Formula	System	Theory	Remark	Result
Ru (0001), bare	reaction RuCpEt(CO)2 → Ru(C5H5)Et(CO)* + CO* (RuCpEt(CO)2 = dicarbonyl(cyclopentadienyl)(ethyl)ruthenium) at a full inhibitor layer of acetylacetone (enol) (bound by Hacac → C5H7O2* + ½ H2; 2.5 per nm²), less one molecule per cell,, in-plane cell area 1.57 nm²	optB88-vdW//r²SCAN+rVV10	not checked against measurements; the top may be a constrained point on the way into the layer	TS energy relative to separated reactants -0.14 eV; shift of the transition-state energy by the inhibitor, inhibited less uninhibited surface, each at its best site 2.42 eV
amorphous Al2O3 with 7.2 OH per nm²	reaction MoCl5 → MoCl4* + Cl* at a full inhibitor layer of hexafluoroacetylacetone (enol) (bound by Hhfac + OH* → C5HO2F6* + H2O; 2.7 per nm²), less one molecule per cell,, 1.11 nm² cell	HSE06-D3(BJ)//r²SCAN+rVV10	not checked against measurements; one patch of a glass that a learned potential made; the slab has a lower form	TS energy relative to separated reactants -0.36 eV; Ea from the adsorbed state 0.48 eV; shift of the transition-state energy by the inhibitor, inhibited less uninhibited surface, each at its best site 1.60 eV
Mo (110), bare	reaction C5H7O2* + H2O → Hacac + OH* at a full inhibitor layer of acetylacetone (enol) (bound by Hacac → C5H7O2* + ½ H2; 3.3 per nm²), in-plane cell area 1.54 nm²	r²SCAN+rVV10	this method missed its lab check on layers' densities and losses; a higher saddle may lie on the way; the reference surface relaxed to a lower form	TS energy relative to separated reactants 0.31 eV
a-SiO2 slab with 4.1 surface OH per nm²	reaction Ru(tmm)(CO)3 → Ru(tmm)(CO)2* + CO (Ru(tmm)(CO)3 = tricarbonyl(trimethylenemethane)ruthenium) at a full inhibitor layer of butanoic acid (bound by nPrCOOH + OH* → C4H7O2* + H2O; 3.4 per nm²), less one molecule per cell,, in-plane cell area 1.45 nm²	HSE06-D3(BJ)//r²SCAN+rVV10	not checked against measurements; an unconfirmed saddle; one patch of a glass that a learned potential made; the slab has a lower form	TS energy relative to separated reactants 1.07 eV; Ea from the adsorbed state 1.69 eV; shift of the transition-state energy by the inhibitor, inhibited less uninhibited surface, each at its best site 0.13 eV